Computed values

| Compound | System | Method | Remark | Result |
|---|---|---|---|---|
| perovskite-type SrHfO3 with 2 Sc on the Hf sublattice and 1 vacancy on the O sublattice per 8 formula units | 0 K clamped monodomain response, lowest-energy atomic arrangement found, zero-stress geometry in Pm, axes apc ≤ bpc ≤ cpc | r2SCAN+rVV10 with PBEsol's Born charges and ε∞ | this method missed its lab check | mean static permittivity 25.3; static permittivity along a 26.6; static permittivity along b 24.8; static permittivity along c 24.5 |
| t-phase ZrO2 (P42/nmc) doped with 12.5% Gd (cation-site basis) and 6.25% F (anion-site basis) | zero external stress, random alloy modelled by one Zr28Gd4O60F4 SQS | GGA-PBEsol | the same calculation in r2SCAN+rVV10 missed its lab check; the tetragonal cell is distorted, and is tetragonal only on average | mean static permittivity (at fixed strain) 42.1; lowest principal static permittivity (at fixed strain) 23.1; middle principal static permittivity (at fixed strain) 49.3; highest principal static permittivity (at fixed strain) 53.9 |
| polar orthorhombic (Pca21) HfO2 with Yb on 12.5% of the cation sites and compensating vacancies on 3.12% of the O sites | stress-free, one quasi-random Hf28Yb4O62 cell | r²SCAN | - | mean static permittivity (at fixed strain) 22.1; static permittivity along the long axis a (at fixed strain) 19.1; static permittivity along b (at fixed strain) 22.6; static permittivity along the polar axis c (at fixed strain) 24.5 |
| monoclinic P21/c Hf0.5Zr0.5O2 with 3.12% cation-site Ba doping and 1.56% of O sites vacant for charge compensation | epitaxial constraint: polar phase (001), biaxial strain +1%, orientation of lowest energy for this phase, 1 SQS, Zr16Hf15BaO63 | r²SCAN | not checked against measurements | mean static permittivity (at fixed strain) 20.2; static permittivity normal to the film (at fixed strain, with its long axis along the film's normal and its twofold axis in the film's plane) 17.1; mean optical permittivity 4.71; lowest principal static permittivity (at fixed strain) 16.6; middle principal static permittivity (at fixed strain) 21.6; highest principal static permittivity (at fixed strain) 22.4 |
| polar Pca2₁ Hf0.5Zr0.5O2 containing Sr on 6.25% of cation sites together with compensating O-site vacancies on 3.12% of O sites | (111) thin film under -2% biaxial strain, one quasirandom Hf15Zr15Sr2O62 supercell | GGA-PBEsol | not checked against measurements | mean static permittivity (at fixed strain) 25.6; static permittivity normal to the film (at fixed strain) 28.3; mean optical permittivity 5.19; static permittivity along the long axis a (at fixed strain) 21.6; static permittivity along b (at fixed strain) 24.7; static permittivity along the polar axis c (at fixed strain) 30.5 |
| monoclinic (P21/c) HfO2 with La on 12.5% of the cation sites and Nb on 12.5% of the cation sites | stress-free, one quasi-random Hf24La4Nb4O64 cell | r2SCAN+rVV10 | - | mean static permittivity (at fixed strain) 21.5; lowest principal static permittivity (at fixed strain) 17.1; middle principal static permittivity (at fixed strain) 21.7; highest principal static permittivity (at fixed strain) 25.8 |
| polar orthorhombic (Pca21) Hf0.5Zr0.5O2 with Gd on 3.12% of the cation sites and Ta on 3.12% of the cation sites | stress-free, one quasi-random Hf15Zr15GdTaO64 cell | r2SCAN+rVV10 | - | mean static permittivity (at fixed strain) 23.3; static permittivity along the long axis a (at fixed strain) 20.4; static permittivity along b (at fixed strain) 25.2; static permittivity along the polar axis c (at fixed strain) 24.2 |
| Ce-doped m-HfO2 (P21/c), 6.25 cat% Ce | epitaxial constraint: polar phase (001), biaxial strain +3%, orientation of lowest energy for this phase, 1 SQS, Hf30Ce2O64 | r²SCAN | not checked against measurements | mean static permittivity (at fixed strain) 19.2; static permittivity normal to the film (at fixed strain, with its long axis in the film's plane and its twofold axis in the film's plane) 21.1; mean optical permittivity 4.66; lowest principal static permittivity (at fixed strain) 16.4; middle principal static permittivity (at fixed strain) 19.9; highest principal static permittivity (at fixed strain) 21.2 |
| anatase TiO2 supercell of 12 formula units with 2 Zn and 4 Ta substituting for Ti | minimum-energy configuration among those examined, no residual stress, sp. gr. P-1, anatase parent-cell axes (a ≤ b), monodomain at constant strain and 0 K | r2SCAN+rVV10 with PBEsol's Born charges and ε∞ | this method missed its lab check | mean static permittivity 33.7; static permittivity along a 42.3; static permittivity along b 37.1; static permittivity along c 21.8 |
| Sr-doped, O-deficient tetragonal ZrO2 (P42/nmc) with Sr on 6.25% of cation sites and compensating vacancies on 3.12% of O sites | epitaxial constraint: polar phase (001), biaxial strain 0%, orientation of lowest energy for this phase, 1 SQS, Zr30Sr2O62 | r2SCAN+rVV10 | this method missed its lab check; the tetragonal cell is distorted, and is tetragonal only on average | mean static permittivity (at fixed strain) 36.9; static permittivity normal to the film (at fixed strain, with its fourfold axis in the film's plane) 44.3; lowest principal static permittivity (at fixed strain) 23.6; middle principal static permittivity (at fixed strain) 35.0; highest principal static permittivity (at fixed strain) 52.2 |
| gadolinium and scandium co-doped monoclinic Hf0.5Zr0.5O2 (P21/c) on 3.12% and 3.12% of cation sites respectively, with 1.56% of O sites vacant for charge compensation | zero external stress, random alloy modelled by one Hf15Zr15GdScO63 SQS | HSE | - | mean static permittivity (at fixed strain) 18.0; lowest principal static permittivity (at fixed strain) 15.3; middle principal static permittivity (at fixed strain) 18.6; highest principal static permittivity (at fixed strain) 20.0 |
| monoclinic (P21/c) ZrO2 with La on 12.5% of the cation sites and compensating vacancies on 3.12% of the O sites, with the dopants filling adjacent cation planes in turn, normal to the polar phase's b axis | stress-free, Zr28La4O62 cell | r²SCAN | - | mean static permittivity (at fixed strain) 22.4; lowest principal static permittivity (at fixed strain) 19.4; middle principal static permittivity (at fixed strain) 23.1; highest principal static permittivity (at fixed strain) 24.5 |
| layer-ordered Si-doped m-ZrO2 (P21/c, 12.5% of cations, consecutive cation planes filled in turn normal to the polar phase's a direction) | Zr28Si4O64 cell at its equilibrium lattice parameters | GGA-PBEsol | - | mean static permittivity (at fixed strain) 19.8; lowest principal static permittivity (at fixed strain) 16.4; middle principal static permittivity (at fixed strain) 20.9; highest principal static permittivity (at fixed strain) 22.3 |
| Sc-doped, O-deficient tetragonal ZrO2 (P42/nmc) with Sc on 6.25% of cation sites and compensating vacancies on 1.56% of O sites | zero external stress, random alloy modelled by one Zr30Sc2O63 SQS | GGA-PBEsol | the same calculation in r2SCAN+rVV10 missed its lab check | mean static permittivity (at fixed strain) 47.5; lowest principal static permittivity (at fixed strain) 21.0; middle principal static permittivity (at fixed strain) 59.4; highest principal static permittivity (at fixed strain) 62.1 |
| gadolinium and gallium co-doped monoclinic ZrO2 (P21/c) on 3.12% and 3.12% of cation sites respectively, with 1.56% of O sites vacant for charge compensation | zero external stress, random alloy modelled by one Zr30GdGaO63 SQS | DFT-LDA | - | mean static permittivity (at fixed strain) 19.5; lowest principal static permittivity (at fixed strain) 16.6; middle principal static permittivity (at fixed strain) 20.3; highest principal static permittivity (at fixed strain) 21.6 |
| La-doped monoclinic ZrO2 (P21/c) with 6.25% of cation sites doped, charge-compensating O vacancies on 1.56% of O sites and uncompensated O vacancies on a further 3.12% | zero external stress, random alloy modelled by one Zr30La2O61 SQS | r2SCAN+rVV10 | not checked against measurements | mean static permittivity (at fixed strain) 21.2; mean optical permittivity 5.54; lowest principal static permittivity (at fixed strain) 17.5; middle principal static permittivity (at fixed strain) 22.0; highest principal static permittivity (at fixed strain) 24.2 |
| monoclinic (P21/c) ZrO2 with Sc on 3.12% of the cation sites and F on 1.56% of the anion sites | stress-free, one quasi-random Zr31ScO63F cell | r²SCAN | - | mean static permittivity (at fixed strain) 19.8; lowest principal static permittivity (at fixed strain) 16.5; middle principal static permittivity (at fixed strain) 20.7; highest principal static permittivity (at fixed strain) 22.3 |
| Sm-doped, O-deficient tetragonal HfO2 (P42/nmc) with Sm on 6.25% of cation sites and compensating vacancies on 1.56% of O sites | zero external stress, random alloy modelled by one Hf30Sm2O63 SQS | HSE | the same calculation in r2SCAN+rVV10 missed its lab check; the tetragonal cell is distorted, and is tetragonal only on average | mean static permittivity (at fixed strain) 33.8; lowest principal static permittivity (at fixed strain) 23.5; middle principal static permittivity (at fixed strain) 36.3; highest principal static permittivity (at fixed strain) 41.6 |
| monoclinic (P21/c) HfO2 with La on 6.25% of the cation sites, compensating vacancies on 1.56% of the O sites and uncompensated vacancies on 1.56% of the O sites | stress-free, one quasi-random Hf30La2O62 cell | HSE | not checked against measurements | mean static permittivity (at fixed strain) 18.0; mean optical permittivity 4.42; lowest principal static permittivity (at fixed strain) 15.4; middle principal static permittivity (at fixed strain) 18.6; highest principal static permittivity (at fixed strain) 20.2 |
| HfO2 in space group Pca2₁ (No. 29) | (101) thin film under +3% biaxial strain | DFT-LDA | not checked against measurements | mean static permittivity (at fixed strain) 25.0; static permittivity normal to the film (at fixed strain) 21.4; mean optical permittivity 5.15; static permittivity along the long axis a (at fixed strain) 20.4; static permittivity along b (at fixed strain) 29.1; static permittivity along the polar axis c (at fixed strain) 25.3 |
| polar orthorhombic HfO2 (space group Pca2_1) with 6.25% of the cations replaced by Al and 3.12% of the anions replaced by F | zero external stress, random alloy modelled by one Hf30Al2O62F2 SQS | r²SCAN | - | mean static permittivity (at fixed strain) 22.1; static permittivity along the long axis a (at fixed strain) 19.2; static permittivity along b (at fixed strain) 23.9; static permittivity along the polar axis c (at fixed strain) 23.2 |
| t-phase HfO2 (P42/nmc) doped with 12.5% Al (cation-site basis) and 6.25% F (anion-site basis) | zero external stress, random alloy modelled by one Hf28Al4O60F4 SQS | r²SCAN | the same calculation in r2SCAN+rVV10 missed its lab check; the tetragonal cell is distorted, and is tetragonal only on average; the cell is held, and may deform if free; functionals disagree widely | mean static permittivity (at fixed strain) 29.7; lowest principal static permittivity (at fixed strain) 17.9; middle principal static permittivity (at fixed strain) 33.1; highest principal static permittivity (at fixed strain) 38.1 |
| monoclinic P21/c ZrO2 with 6.25% cation-site Sc doping and 1.56% of O sites vacant for charge compensation | epitaxial constraint: polar phase (111), biaxial strain +3%, orientation of lowest energy for this phase, 1 SQS, Zr30Sc2O63 | DFT-LDA | not checked against measurements | mean static permittivity (at fixed strain) 20.7; static permittivity normal to the film (at fixed strain, with its long axis at about 55° to the film's normal, its twofold axis at about 55° to the film's normal and the normal within its obtuse angle) 20.8; mean optical permittivity 5.38; lowest principal static permittivity (at fixed strain) 17.4; middle principal static permittivity (at fixed strain) 21.6; highest principal static permittivity (at fixed strain) 23.0 |
| Ba-doped, O-deficient tetragonal ZrO2 (P42/nmc) with Ba on 6.25% of cation sites and compensating vacancies on 3.12% of O sites | zero external stress, random alloy modelled by one Zr30Ba2O62 SQS | r2SCAN+rVV10 | this method missed its lab check; the tetragonal cell is distorted, and is tetragonal only on average | mean static permittivity (at fixed strain) 38.5; lowest principal static permittivity (at fixed strain) 26.4; middle principal static permittivity (at fixed strain) 41.3; highest principal static permittivity (at fixed strain) 47.8 |